First-principles data

SiH3(NMe2) adsorbed on fluorinated wurtzite ZnO(10-10), with 11.9 F per nm², molecular adsorption, coverage 0.75 nm⁻² by r2SCAN+rVV10 (remark: the surface is metastable, as it has a lower form; at best metastable, as a reacted form is lower in r2SCAN+rVV10; a bond of the surface opens) => surface distortion energy 0.70 eV, molecular deformation energy on adsorption 0.18 eV, adsorbate-slab interaction energy, excluding deformation energies -2.22 eV, change in nonlocal dispersion energy on adsorption -0.26 eV
Hf(NEtMe)4 adsorbed on Si(100)-(2×1), with one Cl on each dimer atom, coverage 0.42 per nm², intact by r2SCAN+rVV10 (remark: the gap nearly closes, so it's sensitive to the cell and method) => surface distortion energy 0.00 eV, molecular deformation energy on adsorption 0.07 eV, adsorbate-slab interaction energy, excluding deformation energies -0.74 eV, change in nonlocal dispersion energy on adsorption -0.52 eV
Ti(OiPr)4 adsorbed on bare Cu(111), molecular adsorption, coverage 0.67 nm⁻² by r2SCAN+rVV10 => surface distortion energy 0.13 eV, molecular deformation energy on adsorption 0.19 eV, adsorbate-slab interaction energy, excluding deformation energies -2.18 eV, change in nonlocal dispersion energy on adsorption -1.13 eV
SiH₂I₂ adsorbed on hydroxylated hexagonal La₂O₃(0001) with 10.0 OH per nm², molecular adsorption, coverage 0.83 nm⁻² by r2SCAN+rVV10 (remark: partly dissociated, with a bond stretched by over 18%; distant slab atoms move, so it may depend on the cell's size; one of several forms of this termination; the surface is metastable, as it has a lower form; at best metastable, as a reacted form is lower in r2SCAN+rVV10; a bond of the surface opens) => surface distortion energy 1.54 eV, molecular deformation energy on adsorption 1.80 eV, adsorbate-slab interaction energy, excluding deformation energies -4.74 eV, change in nonlocal dispersion energy on adsorption -0.39 eV, ΔZPVE upon adsorption 0.04 eV, maximum harmonic frequency of the adsorbate 2249 cm⁻¹